Calculations on a (010)-oriented WNbTaSi$_6$ surface (Fmm2, no. 42) (8.0 Å thick film) with r2SCAN meta-GGA yield a surface energy σ of 2.12 J m-2. With DFT (PBEsol), we obtain for Pd$_2$Pt$_{13}$Al (Amm2, no. 38) (middle dopant pair) (remark: doubtful) a pair association energy (negative favors association) of 0.329 eV.